First-principles data

Task: estimate the r2SCAN+rVV10 result for BaCaSiS4 [P21/m].
Answer: energy spacing of the two uppermost valence bands 0.14 eV

Q: What does DFT-r2SCAN give for La2BiCuS5 [#62]?
A: The energy spacing of the two uppermost valence bands is 0.00 eV.

Task: estimate the r2SCAN+rVV10 result for KLiTlBr3 [#11].
Answer: energy spacing of the two uppermost valence bands 0.10 eV

Task: estimate the r2SCAN+rVV10 result for C7H9AuCl2N [#12].
Answer: energy spacing of the two uppermost valence bands 0.04 eV

Task: estimate the r2SCAN+rVV10 result for Ga3AsTe3 [#31].
Answer: energy spacing of the two uppermost valence bands 0.03 eV

Task: estimate the r2SCAN+rVV10 result for Cs5RbCl6 [#12].
Answer: energy spacing of the two uppermost valence bands 0.00 eV

Task: estimate the r2SCAN+rVV10 result for Al2TeSCl2 [#8].
Answer: energy spacing of the two uppermost valence bands 0.46 eV

Q: What does r2SCAN+rVV10 give for RbMgAuSe2 [#67]?
A: The energy spacing of the two uppermost valence bands is 0.14 eV.

Task: estimate the DFT-r2SCAN result for Li2PdP2O7 [#74].
Answer: energy spacing of the two uppermost valence bands 0.69 eV

Task: estimate the DFT-r2SCAN result for Sr2CuAgAs2 [#187].
Answer: energy spacing of the two uppermost valence bands 0.00 eV

Task: estimate the DFT-r2SCAN result for Sr6HoSc(BO3)6 [#148].
Answer: energy spacing of the two uppermost valence bands 0.00 eV

Task: estimate the DFT-r2SCAN result for K2SrCr2O8 [#166].
Answer: energy spacing of the two uppermost valence bands 0.05 eV

Task: estimate the r2SCAN+rVV10 result for CaSiSe3 [#14].
Answer: energy spacing of the two uppermost valence bands 0.16 eV

Q: What does DFT-r2SCAN give for AgMo2SbO8 [#82]?
A: The energy spacing of the two uppermost valence bands is 0.10 eV.

Q: What does r2SCAN+rVV10 give for C12H8CdN8 [#15]?
A: The energy spacing of the two uppermost valence bands is 0.21 eV.

Q: What does r2SCAN+rVV10 give for Mg2GeTe4 [#62]?
A: The energy spacing of the two uppermost valence bands is 0.00 eV.

Q: What does DFT-r2SCAN give for Ba3BP3O12 [#73]?
A: The energy spacing of the two uppermost valence bands is 0.00 eV.

Q: What does r2SCAN+rVV10 give for C9H12N2O5 [#4]?
A: The energy spacing of the two uppermost valence bands is 0.00 eV.

Q: What does DFT-r2SCAN give for LiHfRhSn [#216]?
A: The energy spacing of the two uppermost valence bands is 0.31 eV.

Task: estimate the r2SCAN+rVV10 result for C13H11BrO2S [#2].
Answer: energy spacing of the two uppermost valence bands 0.15 eV

Q: What does DFT-r2SCAN give for Li3AsSe4 [#31]?
A: The energy spacing of the two uppermost valence bands is 0.06 eV.

Task: estimate the DFT-r2SCAN result for Na2CuAlP2 [#72].
Answer: energy spacing of the two uppermost valence bands 0.31 eV

Q: What does DFT-r2SCAN give for Tl2NpTa3O12 [#166]?
A: The energy spacing of the two uppermost valence bands is 0.27 eV.

Q: What does DFT-r2SCAN give for PmPdSbO6 [#163]?
A: The energy spacing of the two uppermost valence bands is 0.00 eV.